compound, case, functional, remark, result
AlI3 on an otherwise clean Cu(111) surface, "coverage 1.14 per nm², intact", r2SCAN+rVV10, "partly dissociated, with a bond stretched by over 18%", surface distortion energy 0.05 eV; adsorbate distortion energy 2.29 eV; adsorbate-surface interaction energy relative to the deformed fragments -5.13 eV; nonlocal dispersion contribution to the adsorption energy -0.73 eV; zero-point vibrational energy difference upon adsorption 0.00 eV; highest-frequency harmonic mode of the adsorbate 407 cm-1
SiH2(NHtBu)2 adsorbed on α-cristobalite SiO2(101) with 4.9 Si-CH3 per nm², "coverage 0.61 per nm², intact", r2SCAN+rVV10, -, surface distortion energy 0.03 eV; adsorbate distortion energy 0.08 eV; adsorbate-surface interaction energy relative to the deformed fragments -0.61 eV; nonlocal dispersion contribution to the adsorption energy -0.45 eV
CO2 adsorbed on bare TiN(100), "coverage 0.86 per nm², intact", r2SCAN+rVV10, -, surface distortion energy 0.69 eV; adsorbate distortion energy 2.67 eV; adsorbate-surface interaction energy relative to the deformed fragments -4.49 eV; nonlocal dispersion contribution to the adsorption energy -0.23 eV; zero-point vibrational energy difference upon adsorption 0.04 eV; highest-frequency harmonic mode of the adsorbate 1535 cm-1
"CoCp2 adsorbed on bare Si(100), with buckled dimers (p(2×2))", "coverage 0.85 per nm², intact", r2SCAN+rVV10, "partly dissociated, with a bond stretched by over 18%", surface distortion energy 0.45 eV; adsorbate distortion energy 2.81 eV; adsorbate-surface interaction energy relative to the deformed fragments -5.73 eV; nonlocal dispersion contribution to the adsorption energy -0.53 eV
C2H6/fluorinated α-Al2O3(0001) (15.3 bridging F nm⁻²), "coverage 0.73 per nm², intact", r2SCAN+rVV10, -, surface distortion energy 0.00 eV; adsorbate distortion energy 0.00 eV; adsorbate-surface interaction energy relative to the deformed fragments -0.17 eV; nonlocal dispersion contribution to the adsorption energy -0.13 eV
"HNEt2 adsorbed on Ru(0001), with a quarter layer of O in hcp hollows (2×2)", "coverage 0.99 per nm², intact", r2SCAN+rVV10, -, surface distortion energy 0.12 eV; adsorbate distortion energy 0.17 eV; adsorbate-surface interaction energy relative to the deformed fragments -1.94 eV; nonlocal dispersion contribution to the adsorption energy -0.56 eV
PH3 on hydroxylated bixbyite In2O3(111) with 3.4 bridging OH per nm², "coverage 0.56 per nm², intact", r2SCAN+rVV10, -, surface distortion energy 0.10 eV; adsorbate distortion energy 0.05 eV; adsorbate-surface interaction energy relative to the deformed fragments -0.79 eV; nonlocal dispersion contribution to the adsorption energy -0.19 eV; zero-point vibrational energy difference upon adsorption 0.08 eV; highest-frequency harmonic mode of the adsorbate 2481 cm-1
N2H4 adsorbed on chlorinated rutile TiO2(110) with 2.6 terminal and 2.6 bridging Cl per nm², "coverage 0.87 per nm², intact", r2SCAN+rVV10, -, surface distortion energy 0.56 eV; adsorbate distortion energy 0.26 eV; adsorbate-surface interaction energy relative to the deformed fragments -3.09 eV; nonlocal dispersion contribution to the adsorption energy -0.34 eV; zero-point vibrational energy difference upon adsorption 0.12 eV; highest-frequency harmonic mode of the adsorbate 3487 cm-1
"MgCp2 adsorbed on Mo(110), with half a layer of O in threefold hollows (2×1)", "coverage 0.89 per nm², intact", r2SCAN+rVV10, "partly dissociated, with a bond stretched by over 18%", surface distortion energy 0.56 eV; adsorbate distortion energy 2.74 eV; adsorbate-surface interaction energy relative to the deformed fragments -5.15 eV; nonlocal dispersion contribution to the adsorption energy -0.87 eV
HF adsorbed on the hydroxylated monoclinic HfO2 (-111) surface (2.3 terminal OH/nm² and 2.3 bridging OH/nm²), "coverage 0.76 per nm², intact", r2SCAN+rVV10, "at best metastable, as a reacted form is lower in r2SCAN+rVV10", surface distortion energy 0.18 eV; adsorbate distortion energy 0.13 eV; adsorbate-surface interaction energy relative to the deformed fragments -1.08 eV; nonlocal dispersion contribution to the adsorption energy -0.12 eV; zero-point vibrational energy difference upon adsorption 0.06 eV; highest-frequency harmonic mode of the adsorbate 2757 cm-1
CO adsorbed at the bare (10-10) facet of GaN, "coverage 1.01 per nm², intact", r2SCAN+rVV10, -, surface distortion energy 1.67 eV; adsorbate distortion energy 0.23 eV; adsorbate-surface interaction energy relative to the deformed fragments -2.62 eV; nonlocal dispersion contribution to the adsorption energy -0.13 eV; zero-point vibrational energy difference upon adsorption 0.10 eV; highest-frequency harmonic mode of the adsorbate 1804 cm-1
"EtSH adsorbed on Ir(111), with a quarter layer of O in fcc hollows (2×2)", "coverage 0.98 per nm², intact", r2SCAN+rVV10, -, surface distortion energy 0.14 eV; adsorbate distortion energy 0.03 eV; adsorbate-surface interaction energy relative to the deformed fragments -2.04 eV; nonlocal dispersion contribution to the adsorption energy -0.41 eV